First-principles data

GGA-PBEsol predicts that {Lu6Y6}[Al4Mg2Sc2](Al6Ga4Si2)O48:Ce has a unit-cell parameter of the host of 12.060 angstrom.